Within r²SCAN, the Ta-Ru-Pt-Sn compound Ta2RuPtSn2 (space group #122) is found to have a G of 75.8 GPa, an elastic modulus of 200 GPa, a transverse contraction ratio of 0.32, a ρ of 12.5 g/cm³, a bulk modulus of 183 GPa and an elastic anisotropy (universal index) of 0.03.